rigid-ion Morse (force field) run on MgZn5O6 (P31m) finished: elastic constant C44 = 42.43 GPa
PET-OMAD-S (machine-learned potential) run on (100) tetragonal In3PSb2 surface (I-4m2), 4.5 Å film finished: surface energy = 0.41 J/m²
PBEsol run on cubic MgZnIn4O8 (magnesium zinc indium oxide) (F-43m) finished: bulk modulus = 146 GPa
PBE run on hexagonal tantalum diselenide (P63/mmc), 2D form, 4 layers finished: density of states within about 0.2 eV of the Fermi level = 0.802 states/eV per atom
PET-OMAD-S (machine-learned potential) run on (110) gallium(III) arsenide surface, 4.0 Å film finished: surface energy = 0.55 J/m² [experiment: surface energy = 0.73 J/m² (single crystal, (110) face, indentation bend fracture)]
PBE run on O3-NaTiO2, substitutional Hf impurity at the Ti site, 25% Hf finished: density of states within about 0.4 eV of the Fermi level = 0.493 states/eV per atom
optB88-vdW run on Ta3Nb3C2N (P3), S substituting for C (site 2 of 2), 16.7% S finished: density of states within about 0.4 eV of the Fermi level = 0.357 states/eV per atom
WC run on orthorhombic W3Mo intermetallic (Cmmm), (010) facet, 8.9 Å film (remark: doubtful: it includes the strain energy of another functional's geometry) finished: surface energy = 3.48 J/m²